Mn at the Σ5 (210)[001] symmetric tilt grain boundary in bcc Mo, substituting for Mo, 1.13 solute atoms per nm² by DFT-PBEsol (remark: the functionals differ on the solute's moment) → magnetic moment of the Mn solute 0.61 μB
Mn on the Ni site at the (110) twin boundary in MnP-type NiSi, 1.47 at/nm² of solute by DFT-PBEsol (remark: the functionals differ on the solute's moment) → magnetic moment of the Mn solute 0.61 μB
Mn at the coherent twin boundary of a Σ3 (111)[1-10] symmetric tilt bicrystal of fcc Cu, taking the place of copper atoms, 1.51 solute atoms per square nanometre by DFT-PBEsol (remark: the solute's site lies off the boundary plane) → magnetic moment of the Mn solute 3.47 μB
manganese on the Co sublattice at the Σ11 (113)[1-10] symmetric tilt grain boundary in fluorite CoSi2, 1.07 at/nm² of solute by DFT-r2SCAN (remark: the functionals differ on the solute's moment) → magnetic moment of the Mn solute 1.79 μB
Mn-decorated Σ5 (310)[001] symmetric tilt GB in face-centred cubic Rh, taking the place of rhodium atoms, 4.38 solute atoms per square nanometre by DFT-PBEsol (remark: the solute changed the boundary's structure) → magnetic moment of the Mn solute 3.72 μB
C11b MoSi2 bicrystal with Mn-for-Mo substitution at its (112)[1-10] symmetric tilt boundary, 1.22 at/nm² of solute by DFT-PBEsol (remark: the functionals differ on the solute's moment) → magnetic moment of the Mn solute 0.00 μB
Mn-decorated Σ5 (210)[001] symmetric tilt GB in face-centred cubic Ir, taking the place of iridium atoms, 3.03 solute atoms per square nanometre by DFT-PBEsol → magnetic moment of the Mn solute 3.51 μB